First-principles data

r2SCAN with spin–orbit coupling gives holes in the valence band of CaAlB₃O₇ in #67 a Seebeck coefficient α for a doping density of 1e+18/cm³ at room temperature of 754 μV K⁻¹, a Seebeck coefficient α for a doping density of 1e+19/cm³ at room temperature of 555 μV K⁻¹, a Seebeck coefficient α for a doping density of 1e+20/cm³ at room temperature of 358 μV K⁻¹ and a Seebeck coefficient α for a doping density of 1e+21/cm³ at room temperature of 162 μV K⁻¹.
r2SCAN with spin–orbit coupling predicts that electrons in SrZnOSe in P63mc has a Seebeck coefficient α for a doping density of 1e+18/cm³ at room temperature of -305 μV K⁻¹, a Seebeck coefficient α for a doping density of 1e+19/cm³ at room temperature of -130 μV K⁻¹ and a Seebeck coefficient α for a doping density of 1e+20/cm³ at room temperature of -36 μV K⁻¹.
HSE06 with spin–orbit coupling gives electrons in Y3CuGeSe7 in P63 a Seebeck coefficient α for a doping density of 1e+18/cm³ at room temperature of -461 μV K⁻¹, a Seebeck coefficient α for a doping density of 1e+19/cm³ at room temperature of -267 μV K⁻¹, a Seebeck coefficient α for a doping density of 1e+20/cm³ at room temperature of -110 μV K⁻¹ and a Seebeck coefficient α for a doping density of 1e+21/cm³ at room temperature of -17 μV K⁻¹.
HSE06 with spin–orbit coupling gives electron transport in yttrium titanium oxide (Y₂Ti₂O₇) in #36 a Seebeck coefficient α for a doping density of 1e+18/cm³ at room temperature of -720 μV K⁻¹, a Seebeck coefficient α for a doping density of 1e+19/cm³ at room temperature of -522 μV K⁻¹, a Seebeck coefficient α for a doping density of 1e+20/cm³ at room temperature of -324 μV K⁻¹ and a Seebeck coefficient α for a doping density of 1e+21/cm³ at room temperature of -126 μV K⁻¹.